- RuZn3, (100) film, about 7 Å thick, with Ag for the outermost Zn: PBEsol electronic density of states near the Fermi level (within about 0.2 eV) 0.677 states/eV per atom, spin polarization around the Fermi energy -5.55 %, maximum atom-resolved spin moment 0.729 μ_B
- VCr8 (space group I4/mmm, no. 139), (100) facet, 12.7 Å film: PBEsol (remark: doubtful: a missing or small moment may come from starting with too little spin, or none) electronic density of states near the Fermi level (within about 0.2 eV) 1.050 states/eV per atom
- Co2Si3, (0001) film, about 9 Å thick: TM electronic density of states near the Fermi level (within about 0.2 eV) 0.685 states/eV per atom
- TaMo3S4Se4 (space group Pm, no. 6), sheet, 1 layer: rVV10 electronic density of states near the Fermi level (within about 0.2 eV) 0.346 states/eV per atom